Q: What does optB88-vdW//rev-vdW-DF2 give for the reaction Mo(CH3C(CH2)(CH3)N)((CH3)3CN)(N(CH3)2)2* → Mo((CH3)3CN)(N(CH3)2)2* + CH3C(CH2)(CH3)N* on Mo(111) (remark: the same calculation in rev-vdW-DF2 missed its lab check; further bonds break past the saddle)?
A: The ETS − EIS, with the adsorbed reactant as initial state is 0.21 eV.